Ga5Fe (space group I4/mcm), Co_Fe defect, 1 in 8
functional: BEEF-vdW
N(E) within ~0.4 eV of EF: 0.553 states/eV per atom
spin polarization P close to the Fermi level: -32.71 %
largest local magnetic moment (spin contribution): 1.159 μB